First-principles data

When InGa2AlO6 (R3) (R3 order with 50% unlike pairs) is calculated with PBE, the total energy minus that of the R3 configuration in which 100% of pairs are unlike is 8.928 meV atom⁻¹.

We ran RPBE on Li2TaNbO6 (R3) (R3 order with 54% unlike pairs) (remark: doubtful: it includes the strain energy of another functional's geometry) and found that its total energy minus that of the R3 configuration in which 100% of pairs are unlike is 64.68 meV atom⁻¹.

When YGaAl2O6 (R32) (R3 order with 25% unlike pairs) is calculated with PBEsol (remark: doubtful: it includes the strain energy of another functional's geometry), the total energy minus that of the R3 configuration in which 100% of pairs are unlike is 74.95 meV atom⁻¹.

When rhombohedral Ga1 In1 O6 Sc2 (R3) (R3 atomic arrangement with 75% mixed pairs) is calculated with MACE-MPA-0 (machine-learned potential), the total energy minus that of the R3 configuration in which 100% of pairs are unlike is -6.252 meV atom⁻¹.